[DD-PBE0 on HSE06 geometries] monoclinic HfO2, pair made of aluminum incorporated on the hafnium sublattice and niobium incorporated on the hafnium sublattice (Al_Hf–Nb_Hf), charge +1, spin 1/2, about C1 symmetry, nucleus: O with 3 Hf at 2.03 to 2.16 Å, 2.76 Å from the atom with the most spin (remark: a lower, rearranged state exists): isotropic ¹⁷O hyperfine coupling a = -8.43 MHz, axial ¹⁷O hyperfine coupling b (A∥ = a + 2b) = -7.61 MHz, quadrupole coupling eQVzz/h of ¹⁷O = 1.27 MHz, net spin on the atom (in its Voronoi cell) = 0.042 electrons